DFT results

r2SCAN meta-GGA gives PtGeSi (P21/c) an electrons per atom (filled shells, Si 3p) of 2.5 and a band centre from the Fermi level (filled shells, Si 3p) of -3.76 eV. r2SCAN meta-GGA predicts that orthorhombic Sn3InLa4 (Pmm2) has a log moment slope with log volume of -0.83 and a hydrostatic bulk modulus of 56.4 GPa. r2SCAN meta-GGA predicts that hexagonal RhZr5Sb3 (P63/mcm) has a plasma frequency of 2.72 eV, a rms Fermi velocity of 2.58 ×10⁵ m/s, a resistivity times mean free path of 18.7 ×10⁻¹⁶ Ω m², a lowest plasma frequency of 2.21 eV, a highest plasma frequency of 3.52 eV and a resistivity times mean free path along best axis of 12.0 ×10⁻¹⁶ Ω m². r2SCAN meta-GGA predicts that alpha-bismuth arsenate has an elastic constant (C46) of -9.3 GPa. r2SCAN meta-GGA gives monoclinic ScAcGeO5 (C2/c) a calculated least direct gap with spin-orbit coupling of 4.25 eV. r²SCAN shifted to the HSE06 gap predicts that Ca3CuIrO6 (C2/c) has a calculated onset above band gap of 0.02 eV, an onset of direct absorption at 10 per μm of 1.75 eV, a direct absorption at 589 nm of 25 per μm and an efficiency of an ideal solar cell 0.5 μm thick by direct absorption of 29.9 %. r2SCAN meta-GGA gives SrTaO2N (Ama2) a volume of 13.1 Å³ per atom. r²SCAN+rVV10 predicts that monoclinic Cd2ThBa2Sb4 (C2/m) has a quadrupole coupling size (Th) of 1015 MHz, a highest NQR line (Th) of 302 MHz, a field gradient Vzz (Cd) of 3.97 ×10²¹ V/m² and a field gradient's asymmetry (Cd) of 0.38. r2SCAN meta-GGA predicts that tetragonal IrCo4Fe3 (P4/mmm) has a mean Bader charge (Fe) of 0.36 e, a mean Bader charge (Co) of -0.02 e and a mean Bader charge (Ir) of -0.98 e. r2SCAN meta-GGA gives tetragonal Al2CuIr2CoZr2 (P-4m2) an electrons per atom (filled shells, Cu 3d) of 9.7, a band centre from the Fermi level (filled shells, Cu 3d) of -3.46 eV, an electrons per atom (filled shells, Al 3p) of 2.5 and a band centre from the Fermi level (filled shells, Al 3p) of -3.55 eV. r²SCAN+rVV10 predicts that orthorhombic K2CsTeCl (Cmcm) has a mean Bader basin volume (Cs) of 44.7 Å³, a mean Bader basin volume (K) of 24.2 Å³, a mean Bader basin volume (Te) of 68.9 Å³ and a mean Bader basin volume (Cl) of 42.7 Å³. r2SCAN meta-GGA predicts that Sc3Pt2In3 (P-62m) has a mean Bader charge (Sc) of 1.59 e, a mean Bader charge (Pt) of -1.83 e and a mean Bader charge (In) of -0.38 e.